Simulation summary

At the PBEsol level, cubic Ca6ZrSe8 (No. 225) ((001) in-plane biaxial strain of -2.25%) shows a lowest zone-center optical phonon frequency (negative if imaginary) of 69.26 cm^-1.
At the PBEsol level, MoNb2TaC4 (Pmm2) shows a lowest zone-center optical phonon frequency (negative if imaginary) of 96.58 cm^-1.